{"compound": "monoclinic NiMgTe4", "space_group": "P21/c", "method": "PBEsol", "E_f [eV atom⁻¹]": -0.33}
{"compound": "orthorhombic Mo3NbTaAl", "space_group": "Cmm2", "method": "PET-OMat-S (machine-learned potential)", "VRH shear modulus G [GPa]": 59.87, "E_VRH [GPa]": 163.0, "ν (Hill average)": 0.362, "speed of sound (longitudinal, polycrystalline) [km/s]": 5.282, "transverse elastic wave velocity in the polycrystal [km/s]": 2.460, "θD^el [K]": 324.1}
{"compound": "monoclinic CoCa2As2O8", "space_group": "C2/m", "method": "PBE+U", "E_f [eV atom⁻¹]": -2.29}
{"compound": "tetragonal PbZrBa2O6", "space_group": "P4/mmm", "system": "-3% [001] uniaxial strain", "method": "PBEsol", "volume [Å³/atom]": 14.8}